Simulation summary

Formula & Space group & System & Theory & Remark & Result \\
\hline
amorphous HfO$_2$ slab bearing 6.7 OH per square nanometer of surface & - & band of the bend of OH bonded to two Hf (the 3rd highest in wavenumber of 5 such; one mode per cell) at the reacting site before the step O-H* + MoO2Cl2 → O-MoO2Cl* + HCl, 1.2 nm² supercell & r2SCAN+rVV10 & such values missed their lab check in r2SCAN+rVV10; one small patch, and a learned potential made the glass & harmonic vibrational frequency 759 cm^-1; ω$_{harm}$ (D in place of H) 617 cm^-1 \\
saturated AlN(10-10) with one Al–NH$_2$ bond per topmost Al and one N–H bond per topmost N & - & band of the Al-N stretch of NH2 bonded to Al (mixed with the motion of the slab's own bonds; rock of NH2 bonded to Al; 4 modes per cell) at the reacting site before the step N-H* + Hf(NMe2)4 → N-Hf(NMe2)3* + HNMe2, 0.9 nm² supercell & rev-vdW-DF2 & - & harmonic freq. (intensity-weighted avg.) 708 cm^-1 \\
bare amorphous InGaZnO$_4$ & - & band of the symmetric C-H stretch of CH3 bonded to Al (the higher in wavenumber of 2 such; one mode per cell) at the reacting site before the step AlMe2* → AlMe* + Me* (earlier: AlMe3 monomer dissociates at its bond to Me), 1.2 nm² supercell & DFT (PBEsol) & such values missed their lab check in r2SCAN+rVV10; one small patch, and a learned potential made the glass & harmonic vibrational frequency 2934 cm^-1 \\
clean Mo(110) surface & - & band of the C-H stretch of CH3 bonded to Al and Mo (the higher in wavenumber of 2 such; one mode per cell) at the reacting site after the step AlMe3 → AlMe2* + Me*, 1.1 nm² supercell & DFT (PBEsol) & such values missed their lab check in r2SCAN+rVV10; the product may have lower forms & harmonic vibrational frequency 2949 cm^-1 \\
InAs(110) (bare) & - & band of the Hf-Cl stretch of Cl bonded to Hf (the higher in wavenumber of 2 such; one mode per cell) at the reacting site after the step HfCl4 → HfCl3* + Cl*, 1.6 nm² supercell & DFT (PBEsol) & the product may have lower forms & harmonic vibrational frequency 403 cm^-1 \\
low-cristobalite SiO$_2$(101) (single-silanol coverage: 4.9 nm⁻²) & - & band of the rock of CH3 bonded to Hf (the higher in wavenumber of 2 such; one mode per cell) at the reacting site after the step O-H* + HfCp2Me2 → O-Hf(C5H5)2Me* + CH4, 1.6 nm² supercell & rev-vdW-DF2 & such values missed their lab check in r2SCAN+rVV10; the product may have lower forms & harmonic vibrational frequency 723 cm^-1 \\
bare Si(001)-2×1 & - & band of the rock of GeH2 bonded to two Ge (mixed with the rock of GeH2 bonded to Ge; one mode per cell) at the reacting site after the step Ge2H6(g) → Ge2H5* + H* (at neighbouring atoms of two dimers in one row (bare Si and bare Ge)), 2.4 nm² supercell & r2SCAN+rVV10 & the product may have lower forms; less sure, as it couples to atoms that were held & harmonic vibrational frequency 330 cm^-1; ω$_{harm}$ (D in place of H) 240 cm^-1 \\
surface-hydroxylated α-Al$_2$O$_3$(0001) with bridge-bonded OH at an areal density of 15.3 nm⁻² & - & band of the O-C stretch of CH3 bonded to O (2 modes per cell) at the reacting site after the step O-H* + SiPh(OMe)3 → O-SiPh(OMe)2* + MeOH, 1.4 nm² supercell & r2SCAN+rVV10 & such values missed their lab check in r2SCAN+rVV10; the product may have lower forms & harmonic freq. (intensity-weighted avg.) 1099 cm^-1 \\
bare MgO(100) & - & band of the rock of CH3 bonded to Mg and Si (mixed with the rock of CH3 bonded to Si; the lower in wavenumber of 2 such; 2 modes per cell) at the reacting site after the step SiMe3(NMe2) → SiMe3* + NMe2*, 1.4 nm² cell & r2SCAN+rVV10 & such values missed their lab check in r2SCAN+rVV10; the product may have lower forms & harmonic freq. (intensity-weighted avg.) 697 cm^-1 \\
bare GaN(10-10) & - & band of the symmetric C-H stretch of CH3 bonded to Si (the lower in wavenumber of 2 such; one mode per cell) at the reacting site after the step SiMe3(NMe2) → SiMe3* + NMe2*, 1.0 nm² cell & DFT (PBEsol) & the product may have lower forms & harmonic vibrational frequency 2890 cm^-1 \\
β-Si$_3$N$_4$(0001) with NH$_2$ and NH coverages of 6.0 and 6.0 nm⁻² & - & band of the symmetric N-H stretch of weakly hydrogen-bonded NH2 bonded to Si (4 modes per cell) at the reacting site before the step Ru(chd)(CO)3 → Ru(chd)(CO)2* + CO (chd = 1,3-cyclohexadiene), 1.5 nm² supercell & DFT (PBEsol) & such values missed their lab check in r2SCAN+rVV10 & harmonic freq. (intensity-weighted avg.) 3366 cm^-1 \\
clean Ir(111) surface & - & band of the rock of CH3 bonded to Si (mixed with the antisymmetric Si-C stretch of CH3 bonded to Si; the 2nd highest in wavenumber of 3 such; 2 modes per cell) at the reacting site after the step SiMe3* → SiMe2* + Me* (earlier: SiMe3(NMe2) dissociates at its bond to NMe2), 1.0 nm² supercell & r2SCAN+rVV10 & such values missed their lab check in r2SCAN+rVV10; the product may have lower forms & harmonic freq. (intensity-weighted avg.) 738 cm^-1; ω$_{harm}$ (D in place of H) 609 cm^-1 \\
germanium (100)-(2×1) surface with one OH group and one hydrogen atom per dimer and the groups lined up on one side of the row & - & band of the O-H stretch of weakly hydrogen-bonded OH bonded to Ge and Hf (one mode per cell) at the reacting site after the step O-H* + HfCl4 → O-HfCl3* + HCl, 1.3 nm² supercell & r2SCAN+rVV10 & the product may have lower forms & harmonic vibrational frequency 3634 cm^-1; ω$_{harm}$ (D in place of H) 2644 cm^-1 \\
hydroxylated m-ZrO$_2$(001) surface at a bridging OH coverage of 7.5 nm⁻² & - & band of the antisymmetric Si-C stretch of CH3 bonded to Si (mixed with the rock of CH3 bonded to Si; one mode per cell) at the reacting site after the step O-H* + SiMe3(NMe2) → O-SiMe3* + HNMe2, 1.1 nm² supercell & DFT (PBEsol) & such values missed their lab check in r2SCAN+rVV10; the product may have lower forms & harmonic vibrational frequency 663 cm^-1 \\
wurtzite ZnO & P63mc & N on O's site next to interstitial Li, charge 0, Cs symmetry, local vibrational mode: the 3rd highest of 6, mainly a stretch of Zn-N & PBEsol at r2SCAN's lattice & its lab check passed, but had no case like this; may lie within the host's longitudinal optical band & harmonic frequency 591 cm^-1 \\
clean Ru(0001) surface & - & gain peak (mostly the bend of CH bonded to two C and Ru) in the infrared difference spectrum (after less before, reacting groups only, field normal to the surface, 20 cm-1 line width) of the step RuCp2 → C10H9Ru* + H* (RuCp2 dissociates at a C-H bond of a ring), 1.0 nm² supercell & r2SCAN+rVV10 & such values missed their lab check in r2SCAN+rVV10; the product may have lower forms & harmonic vibrational frequency 1013 cm^-1 \\
clean Al(111) surface & - & band of the antisymmetric deformation of CH3 bonded to N (4 modes per cell) at the reacting site after the step SiMe3(NMe2) → SiMe3* + NMe2*, 1.1 nm² supercell & rev-vdW-DF2 & such values missed their lab check in r2SCAN+rVV10; the product may have lower forms & harmonic freq. (intensity-weighted avg.) 1435 cm^-1 \\